When Mn_4/1T-HfS₂ (monolayer) (no chemical reaction with the support) is calculated with r2SCAN+rVV10 (remark: this method missed its lab check; its magnetic state differs between methods; the flat form isn't level), the energy of the non-flat (heaped or upright) geometry referenced to the flat-lying geometry is -0.09 eV.